r2SCAN run on SrPdP (space group P213) finished: theoretical density = 5.63 g/cc, formation energy with respect to competing phases = 17 meV per atom, crystal binding energy relative to isolated atoms = 4.19 eV atom⁻¹, DOS at E_F = 0.19 per eV per atom
PBEsol run on Sc2RuBe (space group P4/mmm) finished: theoretical density = 5.24 g/cc, DOS at E_F = 0.65 per eV per atom